{"formula": "initial complex of MoOCl4 with AlH(CH3)2 on the gas-phase ligand-exchange pathway to MoH(O)Cl3 + Al(CH3)2Cl", "case": "singlet", "xc": "r²SCAN-D4//ωB97X-D3(BJ)", "remark": "not checked against measurements", "H_rel (298 K, separated reactants as zero) [kJ/mol]": -36.4}
{"formula": "the reactant complex of the gas-phase reaction Ru(C2H5)Cp(CO) + Si(OH)3(Si(OH)3) → Ru(Si(OH)3)2(C2H5)Cp(CO)", "case": "singlet; second reactant: a molecular model of an oxygen vacancy, which is an Si-Si bond; surface modeled: silica", "xc": "PW6B95-D3(BJ)//ωB97X-D3(BJ)", "remark": "not checked against measurements", "H_rel (298 K, separated reactants as zero) [kJ/mol]": -42.1}
{"formula": "intermediate of the gas-phase ligand exchange Ru(dmpd)2 + Al(CH3)3 → Ru(dmpd)(CH3) + Al(dmpd)(CH3)2", "case": "singlet, with both the old and the new bonds; dmpd: 2,4-dimethylpentadienyl", "xc": "r²SCAN-D4//ωB97X-D3(BJ)", "remark": "not checked against measurements", "H_rel (298 K, separated reactants as zero) [kJ/mol]": -25.0}
{"formula": "the reactant complex of the gas-phase protolysis WOCl4 + HCOOH → WO(HCOO)Cl3 + HCl", "case": "singlet", "xc": "PBE0-D3(BJ)//ωB97X-D3(BJ)", "remark": "not checked against measurements", "H_rel (298 K, separated reactants as zero) [kJ/mol]": -65.3}
{"formula": "the reactant complex of the gas-phase reaction SiCl3(CH2CH2CH3) + HOSiH2OSiH2OH → SiCl2(CH2CH2CH3)(OSiH2OSiH2OH) + HCl", "case": "singlet; second reactant: a molecular model of a pair of neighbouring silanols; surface modeled: silica", "xc": "PW6B95-D3(BJ)//ωB97X-D3(BJ)", "remark": "not checked against measurements", "H_rel (298 K, separated reactants as zero) [kJ/mol]": -29.3}
{"formula": "intermediate in the gas-phase ligand-exchange reaction MoOF4 + AlCl3 → MoOClF3 + AlCl2F", "case": "singlet, with both the old and the new bonds", "xc": "PW6B95-D3(BJ)//ωB97X-D3(BJ)", "remark": "not checked against measurements", "H_rel (298 K, separated reactants as zero) [kJ/mol]": -107.4}
{"formula": "initial complex of MoF6 with Al(C2H5)3 on the gas-phase ligand-exchange pathway to Mo(C2H5)F5 + Al(C2H5)2F", "case": "singlet", "xc": "ωB97M-V//ωB97X-D3(BJ)", "remark": "not checked against measurements", "H_rel (298 K, separated reactants as zero) [kJ/mol]": -22.2}
{"formula": "reactant complex of the gas-phase abstraction Ir(MeCp)(chd) + H → Ir(cyclo[C(CH2)CHCHCHCH])(chd) + H2", "case": "doublet; chd: 1,3-cyclohexadiene", "xc": "PBE0-D3(BJ)//ωB97X-D3(BJ)", "remark": "not checked against measurements", "H_rel (298 K, separated reactants as zero) [kJ/mol]": 2.5}
{"formula": "product complex for the gas-phase ligand-exchange reaction WF6 + BH3 → WHF5 + BH2F", "case": "singlet", "xc": "PBE0-D3(BJ)//ωB97X-D3(BJ)", "remark": "not checked against measurements", "H_rel (298 K, separated reactants as zero) [kJ/mol]": -48.0}
{"formula": "gas-phase H + TiI4 abstraction product complex before dissociation into TiI3 and HI", "case": "doublet", "xc": "PBE0-D3(BJ)//ωB97X-D3(BJ)", "remark": "not checked against measurements", "H_rel (298 K, separated reactants as zero) [kJ/mol]": -104.6}
{"formula": "reactant complex (RC) for MoCl5 + Si(OH)(OSiH3)3 → Mo(OH)Cl4 + SiCl(OSiH3)3 in the gas phase", "case": "doublet; second reactant: a molecular model of a lone silanol; surface modeled: silica", "xc": "ωB97M-V//ωB97X-D3(BJ)", "remark": "not checked against measurements", "H_rel (298 K, separated reactants as zero) [kJ/mol]": -72.0}
{"formula": "reactant adduct in the vapor-phase protolysis step IrF6 + N2H4 → Ir(NH2NH)F5 + HF", "case": "quartet", "xc": "r²SCAN-D4//ωB97X-D3(BJ)", "remark": "not checked against measurements; strong spin-orbit coupling is left out", "H_rel (298 K, separated reactants as zero) [kJ/mol]": -161.7}
{"formula": "the reactant complex of the gas-phase oxidative addition CuI + HCl → CuHClI", "case": "singlet", "xc": "ωB97M-V//ωB97X-D3(BJ)", "remark": "not checked against measurements", "H_rel (298 K, separated reactants as zero) [kJ/mol]": -67.4}
{"formula": "the reactant complex of the gas-phase oxidative addition Ir(EtCp) + CH3CH2I → Ir(C2H5)(EtCp)I", "case": "triplet", "xc": "r²SCAN-D4//ωB97X-D3(BJ)", "remark": "not checked against measurements; strong spin-orbit coupling is left out", "H_rel (298 K, separated reactants as zero) [kJ/mol]": -149.6}
{"formula": "pre-reaction complex of the gas-phase oxidative addition CuI + SiH2Cl2 → Cu(SiH2Cl)ClI", "case": "singlet", "xc": "ωB97M-V//ωB97X-D3(BJ)", "remark": "not checked against measurements", "H_rel (298 K, separated reactants as zero) [kJ/mol]": -71.8}
{"formula": "intermediate in the gas-phase ligand-exchange reaction RhCl(CO)2 + SiH(CH3)3 → RhH(CO)2 + SiCl(CH3)3", "case": "singlet, whose only reacting bonds are the old Rh-Cl and the new Rh-H", "xc": "r²SCAN-D4//ωB97X-D3(BJ)", "remark": "not checked against measurements", "H_rel (298 K, separated reactants as zero) [kJ/mol]": -94.4}